## HfNbSn2S8 (Pm), sheet, 2 layers
r²SCAN+SOC results
remark: doubtful
work function: 5.77 eV

## BaMgAgGa (R3m), (11-20) surface, 7.0 Å film
DFT-HSE06 results
work function: 3.45 eV